Computed values

* SiH2I2_ad → SiHI2_ad + H_ad on PtSi (011) (Si-terminated, axes b < a < c): harmonic transition-state theory on RPBE//rev-vdW-DF2 (remark: the barrier may be too low, as DFT didn't follow the whole path; the reactant is unbound in this method, so this means little) log10 of the forward rate constant in s⁻¹ at 200 °C 8.4, log10 of the forward rate constant in s⁻¹ at 300 °C 9.1, log10 of the forward rate constant in s⁻¹ at 400 °C 9.6
* N interstitial at the coincidence-site-lattice interface between Al3Sc(111) and Ta-terminated TaN(0001) with the WC structure, one solute atom per 0.87 nm², matched at 1:4 surface cells, rotated by 0°, TaN strained by -1.6% and -1.6%: RPBE (remark: not checked against measurements; an idealized interface, with no sites tried inside the TaN) minimum segregation energy over all sites, referenced to an interstitial site in bulk Al3Sc (negative = attractive) -0.35 eV
* Ca-substituted perovskite BaTiO3 (7 Ca on Ba sites per 8 formula units), one quasi-random cell, stress-free, space group Pm, pseudocubic axes a ≤ b ≤ c, single domain at 0 K and fixed strain: LDA (remark: the same calculation in r2SCAN+rVV10 missed its lab check; the cell is polar, so this may be a frozen ferroelectric's response) lowest principal static k-value 40.9, second-largest eigenvalue of the total (electronic + ionic) dielectric tensor 81.7, max. principal static k-value 167
* product complex for the gas-phase silylation reaction MoCl4 + Si2H6 → Mo(SiH3)Cl3 + SiH3Cl, triplet: ωB97X-D3(BJ) entropy minus the summed entropies of the isolated reactants, all at 1 bar and 298 K -138.5 J/(mol K), Hirshfeld group charge Q of the atoms originating from the first reactant -0.10 e, excess of spin-up over spin-down electrons on the first reactant's atoms 1.97
* a-In–Ga–Zn–O with cation ratio In:Ga:Zn = 4:1:1, O atom (bonded to 2 In and 1 Ga; 2.82 Å from the defect) at an O vacancy holding one H (charge +1; as H on metal; the missing O was bonded to 4 In; nearest metals In at 2.0 Å, In at 2.3 Å, In at 2.6 Å, In at 2.6 Å and In at 3.5 Å): LAK on r2SCAN geometries (remark: such values missed their lab check; a learned potential made the glass) ¹⁷O quadrupole coupling constant (C_Q) 4.24 MHz
* a 5-atom Al cluster on Si(111), with one H on each top Si atom, lowest form found, unreacted with the surface: rev-vdW-DF2 (remark: the same calculation in r2SCAN+rVV10 missed its lab check; a larger cell may hold a lower, longer shape; rests on an intact structure that is metastable against reacting with the surface; the heaped form may be barely stable, or a saddle) energy released per atom when isolated adatoms aggregate into the cluster (positive if exothermic) 0.98 eV, E_f/atom, referenced to the bulk metal 1.49 eV, energy released per atom on forming the adsorbed cluster from free gas-phase atoms (positive if exothermic) 1.85 eV, fragmentation energy into adsorbed clusters of 3 and 2 atoms 2.26 eV
* α-Si3N4 in P31c, Zn on Si's site, on the 6c site with 4 N neighbours at a mean 1.73 Å: HSE06 spectral width of the emission at T = 300 K (e⁻ capture, initial q = -1) 0.68 eV
* InMo6Se8 Chevrel phase, r2SCAN structure: r2SCAN ⟨vF⟩ 1.74 ×10⁵ m/s
* Ge(100)-(2×1), with one OH and one H on each dimer, and every OH on the same side of the row, gain peak (mostly the antisymmetric C-H stretch of CH3 bonded to N; the 3rd highest in wavenumber of 3 such) in the infrared difference spectrum (after less before, reacting groups only, field normal to the surface, 20 cm-1 line width) of the step O-H* + Hf(NMe2)4 → O-Hf(NMe2)3* + HNMe2, 1.3 nm² cell: r2SCAN+rVV10 (remark: not checked against measurements; this method's intensities are noisy on Si and Ge, and weak ones by twofold or more; the product may have lower forms) IR band strength gained per cell, quoted for a single line with the same peak height 44 km/mol
* Pb in Fm-3m, (100) surface, unreconstructed: r2SCAN+rVV10 on rescaled PBEsol geometries (remark: not checked against measurements) work function 3.9 eV [experiment: work function 4.01 eV ((100) face)]
* reaction Al(C2H5)2(Cp)* → Al(C2H5)(Cp)* + C2H5* on Al-terminated θ-CuAl2(001): harmonic transition-state theory on RPBE//rev-vdW-DF2 (remark: the reactant is unbound in this method, so this means little) log10 of the forward rate constant in s⁻¹ at 200 °C 11.6, log10 of the forward rate constant in s⁻¹ at 300 °C 11.8, log10 of the forward rate constant in s⁻¹ at 400 °C 12.0
* one In atom on a free-standing 1H-WSe2 monolayer with a top-bottom Se vacancy pair at the closest possible separation: r2SCAN+rVV10 (remark: not checked against measurements; the saddle is unconfirmed) out-of-plane migration barrier through the layer from the landing site 3.19 eV
* an extra Zn atom in organosilicate glass (SiCOH) with two methyl groups to three Si, charge 0, mean over cells' lowest sites: PBEsol on r2SCAN geometries (remark: not checked against measurements; the glass is a bond-switching model) E_sol (ref. bulk Zn) 1.55 eV, solution energy relative to an isolated Zn atom -0.04 eV
* fluorinated wurtzite ZnO(10-10), with 11.9 F per nm², C atom (in CHO2; bonded to H and 2 O) of reacted HCOOH (split into CHO2 (on Zn) and H (on O)), coverage 0.75 per nm²: r2SCAN on r2SCAN+rVV10 geometries (remark: the surface is metastable, as it has a lower form; other products may be lower; less sure, as electrons probably drifted into a level that the hole pulls down) Bader atomic charge q(C) in the core-hole final state, hole charge counted 0.52 e, extra electrons in the adsorbate's Bader volumes with the core hole relative to the ground state (overestimate of charge transfer) 0.29
* electron-induced dipolar dissociation of gaseous SnF2Cl2 into Cl⁻ and SnF2Cl⁺: B2GP-PLYP-D3(BJ)//ωB97X-D3(BJ) (remark: not checked against measurements) thermodynamic threshold energy at 0 K 9.54 eV
* As-site-doped InAs (F-43m) with 2.8×10²⁰ C atoms per cm³ (1.56% of that sublattice), periodic array of neutral dopants, at the undoped r2SCAN+rVV10 lattice, no spin-orbit coupling: LAK on r2SCAN geometries (remark: not checked against measurements) doping-induced valence band edge shift (aligned at the host cores) 0.019 eV, Bloch spectral weight of the VB edge 99 %, atom-projected weight of C at the valence band edge EV 1.2 %, energy shift of the bottom of the conduction band on doping, with the cores of the host atoms lined up -0.035 eV, unfolded spectral weight of the conduction band minimum 98 %, atom-projected weight of C at the conduction band edge EC 1.2 %
* non-polar orthorhombic (Pbcn) HfO2 with Sn on 3.12% of the cation sites, stress-free, one quasi-random Hf31SnO64 cell: LDA (remark: not checked against measurements) calculated electronic band gap (counting any defect levels) 4.4 eV
* α-Al2O3 in R-3c, Ge on Al's site next to a vacancy of Al, charge -1, spin 1/2, about C1 symmetry, nucleus: Al with 6 O at 1.83 to 1.96 Å, 1.87 Å from the atom with the most spin: r2SCAN on HSE06 geometries quadrupole coupling constant CQ(²⁷Al) -1.69 MHz, Voronoi atomic spin population ρ -0.007 electrons
* tetragonal O2 Ru1 in P4_2/mnm, V_O–H complex, H next to 3 Ru and 1 O: RPBE on rescaled r2SCAN geometries (remark: not checked against measurements; run without spin, though r2SCAN would give the crystal moments) interstitial H–vacancy binding energy without zero-point correction (positive = attractive) 0.93 eV, vacancy trap binding energy for the hydrogen interstitial (attraction positive, r2SCAN ZPVE included) 1.07 eV
* CCH2OH on Co(0001): optB88-vdW//rev-vdW-DF2 (remark: the same calculation in rev-vdW-DF2 missed its lab check) ΔEf (vs. CH4(g), H2O(g), H2(g)) 2.23 eV
* gas-phase dissociative electron attachment e⁻ + Mo(NMe2) → Mo + NMe2⁻: CCSD(T)//ωB97X-D3(BJ) (remark: not checked against measurements) thermodynamic threshold energy at 0 K 1.73 eV
* amorphous InGaZnO4, O vacancy holding one H (charge 0; with one electron trapped on metals): HSE06 on r2SCAN geometries (remark: not checked against measurements; a learned potential made the glass; such forms are almost never the stable ones; most sites may ionize in a larger cell; some sites aren't minima in HSE06; some sites ionize in HSE06) standard deviation σ of the entire electron paramagnetic resonance spectrum due to indium, gallium and hydrogen hyperfine splittings, mean of 16 sites 425.7 mT, narrowest overall EPR linewidth (standard deviation) from In, Ga and H hyperfine interactions across 16 sites 38.4 mT, largest overall EPR linewidth (standard deviation) from In, Ga and H hyperfine interactions across 16 sites 818.8 mT, spread in overall ESR rms width from combined In, Ga and H hfs (1σ over 16 sites) 277.7 mT
* TS of the protolysis ZrF4(g) + HI(g) → ZrF3I(g) + HF(g), singlet path: ωB97X-D3(BJ) breaking Zr–F bond length 2.08 Å, MBO(Zr–F) for the breaking bond 0.53, breaking H–I bond length 1.80 Å, MBO(H–I) for the breaking bond 0.62, length of the developing zirconium–iodine bond 3.00 Å, Mayer bond order of the forming Zr-I bond 0.47
* the gas-phase dissociation ZnMe(OEt)⁻ → ZnMe⁻ + OEt: ωB97M-V//ωB97X-D3(BJ) (remark: not checked against measurements; a structure keeps a stray imaginary mode; the ion is at best metastable) fragmentation energy at 0 K 2.69 eV
* bare (110) face of molybdenum, reaction Mo(CO)6 → Mo(CO)5* + CO* at a full inhibitor layer of HCOOH (bound by HCOOH → CHO2* + ½ H2; 7.2 per nm²), less one molecule per cell,, 1.54 nm² cell, gas at 10 Pa: transition-state theory on rev-vdW-DF2//r2SCAN+rVV10 (remark: not checked against measurements; from a constrained structure, not a true saddle; the inhibitors move aside, over an unknown barrier; the top may be a constrained point on the way into the layer; with estimated vibrations) decadic logarithm of the rate coefficient in s⁻¹ for reaction out of the adsorbed state at 250 °C -6.0
* amorphous GaZnO_x (Ga/Zn = 1/2), O atom (bonded to 1 Ga and 2 Zn; 3.36 Å from the defect) at an O vacancy (charge +2; the missing O was bonded to 1 Ga and 2 Zn; nearest metals Zn at 2.5 Å, Zn at 2.5 Å, Ga at 2.9 Å, Ga at 3.1 Å and Ga at 3.4 Å): HSE06 on r2SCAN geometries (remark: such values missed their lab check; a learned potential made the glass; includes a lasting rearrangement of the glass) ¹⁷O quadrupole coupling constant (C_Q) 5.30 MHz
* amorphous InGaO_x (In/Ga = 1/1), O atom (bonded to 3 In and 1 Ga; 2.75 Å from the defect) at interstitial H (charge -1; as H on metal; nearest metals Ga at 1.7 Å, Ga at 2.2 Å, In at 2.3 Å, In at 2.9 Å and Ga at 3.1 Å): r2SCAN (remark: such values missed their lab check; a learned potential made the glass; usually not the lowest form at this charge; includes a lasting rearrangement of the glass) ¹⁷O quadrupole coupling constant (C_Q) -2.76 MHz, electric field gradient asymmetry parameter 0.13
* AbbA BccB-stacked parallel GaS bilayer, sites lettered from the bottom, anions in capitals, doped by two symmetric gates, carriers at 300 K, atoms held fixed: rev-vdW-DF2 (remark: not checked against measurements) proportion of carriers residing in layer 1 from the bottom for a total sheet hole density of 3×10¹³ cm⁻² 0.49, proportion of carriers residing in layer 2 from the bottom for a total sheet hole density of 3×10¹³ cm⁻² 0.51, proportion of carriers residing in layer 1 from the bottom for a total sheet hole density of 1×10¹³ cm⁻² 0.49, proportion of carriers residing in layer 2 from the bottom for a total sheet hole density of 1×10¹³ cm⁻² 0.51, proportion of carriers residing in layer 1 from the bottom for a total sheet hole density of 0.3×10¹³ cm⁻² 0.49, proportion of carriers residing in layer 2 from the bottom for a total sheet hole density of 0.3×10¹³ cm⁻² 0.51
* first transition state encountered when aqueous F⁻ breaks the Si-N bond of Si(CH2SiH3)(OH)2-NHSiH3 (a cluster representing SiCN), 3 further explicit waters, etchant at 1 mol/L, associative path; at this point: Si-F forms: ωB97M-V/SMD//B3LYP-D4 Wiberg bond index of the Si–N bond to the leaving group 0.75, IAO-derived charge of the silicon center 1.76 e, leaving N atom charge (IAO) -1.18 e, Wiberg bond index of the forming Si–F bond 0.22
* gas-phase bond fission of SbFBr2 yielding SbFBr + Br: r2SCAN-D4//ωB97X-D3(BJ) (remark: not checked against measurements) bond dissociation energy at 0 K 2.95 eV
* CuAl in C2/m, randomly placed Cu atoms on Al sites, 12.0 per 100 lattice sites, or 24% of the Al sites: r2SCAN on PBEsol geometries (remark: a cell changed shape, which a film might not allow) density of states at the Fermi level 0.25 states/(eV atom)
* H incorporated interstitially just under the mixed Al–Ir termination of IrAl(110), the most weakly bound atom of an adsorbed layer of 9.8 H atoms/nm² (5 per cell), with the others left on the surface, most stable site up to 2.15 Å deep: RPBE on rescaled rev-vdW-DF2 geometries (remark: the same calculation in rev-vdW-DF2 missed its lab check on pure metals) E_rel with respect to H_ads 1.26 eV